Crystal, Case, Method, Remark, Electron Schottky barrier height at the metal/oxide interface [eV]
TiN(001)/a-Al2O3/TiN(001) stack, int. 2, LAK, one small model of the interface; the same calculation in HSE06 failed its lab check, 0.75
"metal–insulator–metal stack of a-Ta2O5 between TiN(001) electrodes, with 5.2 more O atoms per nm²", int. 2, LAK, one small model of the interface; the same calculation in HSE06 failed its lab check, 1.75
stack of monoclinic HfO2(010) between TiN(001) electrodes with 3.7 more O per nm², int. 2, r2SCAN, one small model of the interface; the same calculation in HSE06 failed its lab check, 1.71